Formula, System, Method, Remark, Shortest bond length Pd-Pd [Å], Longest bond length Pd-Pd [Å], Bond length Pd-Al (to the adsorbate) [Å]
pristine Pd(111), "surface Pd atom (bonded to 9 Pd, and to Al of the adsorbate; level with the adsorbate-free surface's top heavy atom; one of 2 alike) beside the adsorbed product of the step AlMe3 → AlMe2* + Me*, coverage = 0.95/nm2", r2SCAN+rVV10, the product may have lower forms, 2.72, 2.85, 2.40